DFT results

Substitutional Pb on the Al site in orthorhombic KAlSeTe (Fmmm) (1 in 8) was studied in GGA-PBE (remark: doubtful), where its net spin moment of the cell equals 0.327 μB and its largest spin moment on one atom equals 0.039 μB.
Substitutional F on the O site (site 2 of 3) in theta-alumina (8.33% F) was studied in mBJ, where its net spin moment of the cell equals 1 μB and its largest spin moment on one atom equals 0.102 μB.
Substitutional Al on the Ti site in rhombohedral Na2TiMoO6 (R3) (1 in 4) was studied in LDA+U (remark: doubtful), where its net spin moment of the cell equals 0.332 μB and its largest spin moment on one atom equals 0.031 μB.
Substitutional Ga on the Zn site (site 1 of 4) in monoclinic MnZn4Se5 (Cm) (1 in 12) was studied in r²SCAN (remark: doubtful: the moment doesn't fit the electron count, so bands are partly filled on this k-mesh), where its net spin moment of the cell equals 14.12 μB and its largest spin moment on one atom equals 4.281 μB.
Within GGA-PBEsol, Nb substituting for Zr (site 2 of 2) in HfZr3O8 (Pmm2) (1 in 6) is found to have a net spin moment of the cell of 1 μB and a largest spin moment on one atom of 0.716 μB.
Within r²SCAN, a neutral Ga-site vacancy in orthorhombic GaAlPAs (Pmm2) (32-atom cell) (remark: doubtful: the moment doesn't fit the electron count, so bands are partly filled on this k-mesh) is found to have a net spin moment of the cell of 1.889 μB and a largest spin moment on one atom of 0.205 μB.
A neutral In-site vacancy (site 2 of 2) in trigonal YScInN3 (P3m1) (36-atom cell) was studied in LDA (remark: doubtful: the moment doesn't fit the electron count, so bands are partly filled on this k-mesh), where its net spin moment of the cell equals 1.897 μB and its largest spin moment on one atom equals 0.245 μB.
Substitutional Ge on the Sb site in rhombohedral BiSbSe3 (R3m) (1 in 7) was studied in PBE0 (remark: doubtful), where its net spin moment of the cell equals 1 μB.